Simulation summary

monoclinic HfO$_2$ (space group P2$_1$/c), $\mathrm{S_{O}}$–$\mathrm{V_{O}}$ complex, charge +1, spin 1/2, on the O site with 3 Hf at a mean 2.08 Å and the O site with 3 Hf at a mean 2.08 Å, about C1 symmetry, nucleus: Hf with 5 O at 2.07 to 2.16 Å and 1 S at 2.37 Å, 3.56 Å from the atom with the most spin by r2SCAN on HSE06 geometries (remark: hardly checked against measurements for such a metal; the orbital term is left out, and may be large; the isotropic part lacks core polarization) -> isotropic component of the ¹⁷⁷Hf hyperfine tensor 7.30 MHz, ¹⁷⁷Hf dipolar HFC A$_{dip}$ (A∥ = A$_{iso}$ + 2A_dip) 4.57 MHz